Computed values

PET-MAD, on a structure that it relaxed and DFT didn't gives Zn₄PtTm(0001) surface (P6₃/mmc) an E_ads(H) (MLIP relaxation and energy) of -0.59 eV, an adsorption energy E_ads of CO (structure optimized and energy computed with a machine-learning interatomic potential) of -0.91 eV and a hydrogen adsorption energy minus CO adsorption energy, relaxed and evaluated with a machine-learning interatomic potential of 0.32 eV.